First-principles data

hexagonal La2O3, N_O–N_O center, charge +1, spin 1/2, on the O site with 6 La at a mean 2.73 Å and the O site with 4 La at a mean 2.39 Å, about Cs symmetry, nucleus: La with 2 N at 2.34 to 2.70 Å and 5 O at 2.35 to 3.01 Å, 2.7 Å from the atom with the most spin, mean of 2 alike by HSE (remark: this charge is never the stable one; the isotropic part lacks core polarization) => principal ¹³⁹La hyperfine value (smallest in size) -6.34 MHz, principal ¹³⁹La hyperfine value (middle in size) 6.84 MHz, principal ¹³⁹La hyperfine value (largest in size) -8.26 MHz